Simulation summary

At the LAK on r2SCAN geometries level, an O atom (bonded to 2 In and 2 Zn; to 2 In and 1 Zn without the defect; 2.85 Å from the defect) at an O vacancy holding one H (charge -1; as H on metal; the missing O was bonded to 2 In and 2 Zn; nearest metals In at 1.5 Å, In at 2.1 Å, Zn at 2.5 Å, Zn at 2.6 Å and Ga at 3.9 Å) in amorphous InGaZnO4 of low density (5.24 g/cm³) (remark: such values missed their lab check; a learned potential made the glass; metals trap two of the electrons, and in HSE06 such forms are almost never as stable as charge +1) shows a ¹⁷O quadrupolar coupling constant C_Q of 2.23 MHz.